First-principles data

r²SCAN run on ScSbSe2Te, atomically thin sheet, two monolayers stacked with a 180° twist, tellurium above selenium (remark: doubtful: the smearing may have much effect on the result) finished: CBM depth below vacuum = 3.9 eV
rev-vdW-DF2 run on WSe2, sheet, two layers, turned 180°, Se over Se finished: CBM depth below vacuum = 3.9 eV
LDA run on InS, atomically thin sheet finished: CBM depth below vacuum = 4.9 eV
HSE06 run on WSSe, sheet, two layers, turned 180°, S over Se (remark: doubtful) finished: CBM depth below vacuum = 3.1 eV
r2SCAN+rVV10 run on InSe, atomically thin sheet, 2L, parallel, top-layer Se over bottom-layer In finished: CBM depth below vacuum = 4.4 eV
HSE06@PBE run on InGaTe2, atomically thin sheet (remark: doubtful) finished: CBM depth below vacuum = 3.7 eV
LDA run on Si3H, atomically thin sheet, bilayer, one layer rotated by 180°, H directly above H finished: CBM depth below vacuum = 3.9 eV
HSE03 run on CuI, atomically thin sheet, double layer, 180° relative rotation, I facing a hollow of the other layer finished: CBM depth below vacuum = 2.5 eV
PBE+D3(BJ) run on SnS2, sheet finished: CBM depth below vacuum = 5.2 eV
PBE+D3(BJ) run on BiSbTe3, atomically thin sheet (remark: doubtful) finished: CBM depth below vacuum = 4.2 eV
PBE+D3(BJ) run on InGaSeTe, atomically thin sheet, two monolayers stacked with a 180° twist, selenium above tellurium (remark: doubtful) finished: CBM depth below vacuum = 4.5 eV
PBE+D3 run on Sb2SeTe2, sheet, two layers, turned 180°, Se over Te (remark: doubtful) finished: CBM depth below vacuum = 3.8 eV
r2SCAN+D3(BJ) run on BiSbSeTe2, atomically thin sheet, 2L, parallel, top-layer Te over bottom-layer Se (remark: doubtful) finished: CBM depth below vacuum = 4.4 eV
TPSS run on WTe2, atomically thin sheet, two monolayers stacked with a 180° twist, tellurium above tungsten finished: CBM depth below vacuum = 3.6 eV
PBE+D3(BJ) run on Zn2PBr, atomically thin sheet, 2L, parallel, top-layer Br over bottom-layer Zn (remark: doubtful) finished: CBM depth below vacuum = 4.0 eV
LDA run on SbNbC2, atomically thin sheet, bilayer, one layer rotated by 180°, Sb directly above Sb (remark: doubtful) finished: CBM depth below vacuum = 5.7 eV
HSE06@PBE run on MoSe2, atomically thin sheet, double layer, 180° relative rotation, Se facing a hollow of the other layer finished: CBM depth below vacuum = 3.6 eV
LDA run on NiBr2, atomically thin sheet, bilayer, one layer rotated by 180°, Br directly above Br finished: CBM depth below vacuum = 5.5 eV
TPSS run on GeSb2Te4, atomically thin sheet, two monolayers stacked with a 180° twist, tellurium above antimony (remark: doubtful) finished: CBM depth below vacuum = 4.1 eV
r²SCAN run on CdI2, atomically thin sheet finished: CBM depth below vacuum = 3.7 eV
LDA run on BN, sheet, two layers, parallel, N over B (remark: doubtful) finished: CBM depth below vacuum = 1.7 eV
LDA run on Bi2Se2Te, atomically thin sheet finished: CBM depth below vacuum = 5.0 eV
LDA run on HfSe2, atomically thin sheet, two monolayers stacked with a 180° twist, selenium above hafnium finished: CBM depth below vacuum = 6.0 eV
vdW-DF-C09 run on BiSbSe3, atomically thin sheet, two stacked monolayers, same orientation, selenium above deeper-lying selenium (remark: doubtful) finished: CBM depth below vacuum = 5.0 eV